Computed values

## intermetallic BaMg$_2$SnBi (space group P4/nmm), wavelength: 633, thickness: 10
r2SCAN+rVV10 results
b* value: -5
C* value in CIELAB colour space: 5
solar-weighted absorptance of a planar surface: 50 %
light transmittance τ$_v$ of a layer of thickness 10 nm under daylight illumination: 20 %
width of the spectral range with hyperbolic behavior: 0.80 eV
reflectance difference between polarizations at 633 nm: 9 points

## intermetallic ZrNi$_2$Al$_5$ (space group I4/mmm), wavelength: 633, thickness: 10
DFT-r2SCAN results
b* value: 3
C* value in CIELAB colour space: 3
solar-weighted absorptance of a planar surface: 45 %
light transmittance τ$_v$ of a layer of thickness 10 nm under daylight illumination: 24 %
width of the spectral range with hyperbolic behavior: 0.00 eV
reflectance difference between polarizations at 633 nm: 4 points

## Re4Tc (space group R-3m), wavelength: 633, thickness: 10
DFT-r2SCAN results
b* value: 2
C* value in CIELAB colour space: 6
solar-weighted absorptance of a planar surface: 30 %
light transmittance τ$_v$ of a layer of thickness 10 nm under daylight illumination: 16 %
width of the spectral range with hyperbolic behavior: 0.00 eV
reflectance difference between polarizations at 633 nm: 4 points

## sodium niobium sulfide NaNb$_3$S$_6$ (space group P$\bar{3}$1m), wavelength: 555, thickness: 200
DFT-r2SCAN results
b* value: -10
C* value in CIELAB colour space: 11
solar-weighted absorptance of a planar surface: 68 %
light transmittance τ$_v$ of a layer of thickness 200 nm under daylight illumination: 4 %
width of the spectral range with hyperbolic behavior: 0.42 eV
reflectance difference between polarizations at 555 nm: 6 points

## lutetium bromide Lu$_3$Br$_8$ (space group P$\bar{3}$m1), wavelength: 633, thickness: 10
r2SCAN+rVV10 results
b* value: -6
C* value in CIELAB colour space: 6
solar-weighted absorptance of a planar surface: 83 %
visible light transmittance of a 10 nm thick film: 97 %
width of the spectral range with hyperbolic behavior: 0.73 eV

## ThAsSe (space group P4/nmm), wavelength: 555, thickness: 200
DFT-PBEsol results
b* value: -9
C* value in CIELAB colour space: 9
solar-weighted absorptance of a planar surface: 51 %
light transmittance τ$_v$ of a layer of thickness 200 nm under daylight illumination: 0.0 %
width of the spectral range with hyperbolic behavior: 0.97 eV
reflectance difference between polarizations at 555 nm: 13 points

## calcium thorium sulfide Ca$_2$ThS$_3$ (space group P$\bar{3}$m1), wavelength: 633, thickness: 200
DFT-PBEsol results
b* value: -8
C* value in CIELAB colour space: 10
solar-weighted absorptance of a planar surface: 60 %
light transmittance τ$_v$ of a layer of thickness 200 nm under daylight illumination: 5 %
width of the spectral range with hyperbolic behavior: 0.71 eV
reflectance difference between polarizations at 633 nm: 36 points

## YPt2In (space group P63/mmc), wavelength: 633, thickness: 10
DFT-PBEsol results
b* value: 5
C* value in CIELAB colour space: 5
solar-weighted absorptance of a planar surface: 40 %
light transmittance τ$_v$ of a layer of thickness 10 nm under daylight illumination: 33 %
width of the spectral range with hyperbolic behavior: 0.00 eV
reflectance difference between polarizations at 633 nm: 7 points

## TlBa$_2$TeO$_6$ (space group Fm$\bar{3}$m), wavelength: 633, thickness: 200
DFT-PBEsol results
b* value: -9
C* value in CIELAB colour space: 9
solar-weighted absorptance of a planar surface: 72 %
light transmittance τ$_v$ of a layer of thickness 200 nm under daylight illumination: 20 %
width of the spectral range with hyperbolic behavior: 0.00 eV
reflectance difference between polarizations at 633 nm: 0 points

## Sr4NiPd (space group Pmc21), wavelength: 633, thickness: 10
DFT-PBEsol results
b* value: 6
C* value in CIELAB colour space: 6
solar-weighted absorptance of a planar surface: 43 %
light transmittance τ$_v$ of a layer of thickness 10 nm under daylight illumination: 44 %
width of the spectral range with hyperbolic behavior: 0.00 eV
reflectance difference between polarizations at 633 nm: 8 points

## strontium tantalum technetium oxide Sr$_2$TaTcO$_6$ (space group Fm$\bar{3}$m), wavelength: 633, thickness: 10
DFT-PBEsol results
b* value: -15
C* value in CIELAB colour space: 17
solar-weighted absorptance of a planar surface: 68 %
visible light transmittance of a 10 nm thick film: 75 %
width of the spectral range with hyperbolic behavior: 0.00 eV

## strontium platinum gallium germanide Sr$_2$PtGaGe$_2$ (space group P3m1), wavelength: 633, thickness: 10
r2SCAN+rVV10 results
b* value: 2
C* value in CIELAB colour space: 4
solar-weighted absorptance of a planar surface: 51 %
light transmittance τ$_v$ of a layer of thickness 10 nm under daylight illumination: 37 %
width of the spectral range with hyperbolic behavior: 0.07 eV
reflectance difference between polarizations at 633 nm: 14 points

## LiCuAl (space group P63/mmc), wavelength: 250, thickness: 10
DFT-PBEsol results
b* value: -5
C* value in CIELAB colour space: 7
solar-weighted absorptance of a planar surface: 25 %
light transmittance τ$_v$ of a layer of thickness 10 nm under daylight illumination: 31 %
width of the spectral range with hyperbolic behavior: 0.00 eV
reflectance difference between polarizations at 250 nm: 2 points

## lithium niobium ruthenium telluride Li$_{19}$Nb$_3$Ru$_2$Te$_6$ (space group P4mm), wavelength: 633, thickness: 10
DFT-PBEsol results
b* value: 5
C* value in CIELAB colour space: 6
solar-weighted absorptance of a planar surface: 63 %
light transmittance τ$_v$ of a layer of thickness 10 nm under daylight illumination: 60 %
width of the spectral range with hyperbolic behavior: 0.00 eV
reflectance difference between polarizations at 633 nm: 4 points

## Zr4CN3 (space group R-3m), wavelength: 800, thickness: 10
DFT-PBEsol results
b* value: 47
C* value in CIELAB colour space: 48
solar-weighted absorptance of a planar surface: 28 %
light transmittance τ$_v$ of a layer of thickness 10 nm under daylight illumination: 72 %
width of the spectral range with hyperbolic behavior: 0.00 eV
reflectance difference between polarizations at 800 nm: 1 points

## zirconium niobium iodide ZrNbI$_4$ (space group Cm), wavelength: 633, thickness: 10
PBE+D3 results
b* value: 2
C* value in CIELAB colour space: 3
solar-weighted absorptance of a planar surface: 68 %
light transmittance τ$_v$ of a layer of thickness 10 nm under daylight illumination: 48 %
width of the spectral range with hyperbolic behavior: 0.33 eV
reflectance difference between polarizations at 633 nm: 17 points

## intermetallic Li$_2$SnBi (space group P4/mmm), wavelength: 633, thickness: 10
DFT-PBEsol results
b* value: 10
C* value in CIELAB colour space: 12
solar-weighted absorptance of a planar surface: 18 %
light transmittance τ$_v$ of a layer of thickness 10 nm under daylight illumination: 54 %
reflectance difference between polarizations at 633 nm: 27 points

## intermetallic BaMgIn$_3$ (space group I$\bar{4}$m2), wavelength: 250, thickness: 10
DFT-PBEsol results
b* value: -3
C* value in CIELAB colour space: 3
solar-weighted absorptance of a planar surface: 39 %
light transmittance τ$_v$ of a layer of thickness 10 nm under daylight illumination: 19 %
width of the spectral range with hyperbolic behavior: 0.00 eV
reflectance difference between polarizations at 250 nm: 16 points

## lithium platinum zinc germanide Li$_2$Pt$_2$ZnGe$_2$ (space group Pmm2), wavelength: 633, thickness: 10
DFT-PBEsol results
b* value: 33
C* value in CIELAB colour space: 34
solar-weighted absorptance of a planar surface: 27 %
light transmittance τ$_v$ of a layer of thickness 10 nm under daylight illumination: 57 %
width of the spectral range with hyperbolic behavior: 0.00 eV
reflectance difference between polarizations at 633 nm: 4 points

## NiAs-type PtSb (space group P63/mmc), wavelength: 1064, thickness: 10
DFT-PBEsol results
b* value: 9
C* value in CIELAB colour space: 9
solar-weighted absorptance of a planar surface: 29 %
light transmittance τ$_v$ of a layer of thickness 10 nm under daylight illumination: 25 %
width of the spectral range with hyperbolic behavior: 0.00 eV
reflectance difference between polarizations at 1064 nm: 9 points

## calcium scandium oxide CaScO$_2$ (space group R$\bar{3}$m), wavelength: 633, thickness: 10
DFT-r2SCAN results
b* value: 31
C* value in CIELAB colour space: 31
solar-weighted absorptance of a planar surface: 26 %
light transmittance τ$_v$ of a layer of thickness 10 nm under daylight illumination: 85 %
width of the spectral range with hyperbolic behavior: 0.00 eV
reflectance difference between polarizations at 633 nm: 21 points

## T2 phase W$_5$SiB$_2$, wavelength: 633, thickness: 10
DFT-PBEsol results
b* value: 12
C* value in CIELAB colour space: 12
solar-weighted absorptance of a planar surface: 32 %
light transmittance τ$_v$ of a layer of thickness 10 nm under daylight illumination: 26 %
width of the spectral range with hyperbolic behavior: 0.00 eV
reflectance difference between polarizations at 633 nm: 1 points

## KIrB (space group P4/nmm), wavelength: 633, thickness: 10
DFT-PBEsol results
b* value: -2
C* value in CIELAB colour space: 5
solar-weighted absorptance of a planar surface: 69 %
light transmittance τ$_v$ of a layer of thickness 10 nm under daylight illumination: 65 %
width of the spectral range with hyperbolic behavior: 0.05 eV
reflectance difference between polarizations at 633 nm: 11 points

## BiGeTe (space group P4/nmm), wavelength: 250, thickness: 10
DFT-r2SCAN results
b* value: 0.00
C* value in CIELAB colour space: 1
solar-weighted absorptance of a planar surface: 29 %
light transmittance τ$_v$ of a layer of thickness 10 nm under daylight illumination: 15 %
width of the spectral range with hyperbolic behavior: 0.00 eV
reflectance difference between polarizations at 250 nm: 8 points